DFT results

Zr–N bond cleavage in ZrF$_{3}$-NH$_{2}$ (a cluster model of the oxidized zirconium nitride surface) by F⁻ in aqueous solution, 3 additional explicit water molecules, 1 M etchant, pathway in which the metal first binds the incoming group / LC-ωPBE-D3(BJ)/SMD//B3LYP-D4 (remark: this method missed its lab check; the metal has fewer neighbors than in many solids, so may react far more easily than its film; the metal may hold too few waters; ωB97M-V's barriers on metals are below measured ones) / effective activation Gibbs energy at 25 °C (maximum rise above the lowest preceding minimum, reactants included): 53.8 kJ/mol / log10 of the per-bond transition state theory rate in s⁻¹ at 25 °C in 1 M etchant: 3.4
AlN(10-10), with one F on each top Al and one H on each top N, Mo atom (bonded to 2 O and 2 Cl, and to 2 F of the surface) of intact adsorbed MoO2Cl2, coverage 1.08 per nm² / PBEsol ΔSCF on r2SCAN+rVV10 geometries (remark: not checked against measurements; less sure for a transition metal in a compound) / ΔBE(Mo 3d5/2) vs. Mo bonded to 2 O and 2 Cl in MoO$_{2}$Cl$_{2}$(g): -1.14 eV
near-interfacial O_i defect in an a-SiO$_{2}$/a-InGaZnO$_{4}$ stack, 1.8 Å into the amorphous SiO2 from interface 1, bonded to 2 Si at charge +2, bonded to 2 Si at charge -2, Fermi level at the VBM of amorphous InGaZnO4, against O2 molecules / r2SCAN (remark: one site in one model; includes a wider rearrangement of the stack; the defect moves or rebonds away from this site; not converged with the cell's size; an unsure charge correction; its depth differs with its charge; not checked against measurements) / E$_{form}$(q = +2): 1.11 eV
the reaction ZnI2* → ZnI* + I* on Mo(110) / harmonic transition-state theory on optB88-vdW//rev-vdW-DF2 (remark: the same calculation in rev-vdW-DF2 missed its lab check on barriers; a bond is so stretched that an adsorbate may be little more than its pieces) / log10(k$_{1}$/s⁻¹), forward step, T = 200 °C: 11.9 / log10(k$_{1}$/s⁻¹), forward step, T = 300 °C: 11.9 / log10(k$_{1}$/s⁻¹), forward step, T = 400 °C: 12.0 / base-10 logarithm of the per-site reverse rate constant in s⁻¹ at 300 °C and unit coverages: 8.4